First-principles data

AlZn2La5 (I4/mcm, tetragonal) | DFT-r2SCAN | La 5d partial density of states at the Fermi level per eV per La atom: 1.09 | La 4f partial density of states at the Fermi level per eV per La atom: 0.13 | Zn 3d partial density of states at the Fermi level per eV per Zn atom: 0.014 | Al 3p partial density of states at the Fermi level per eV per Al atom: 0.69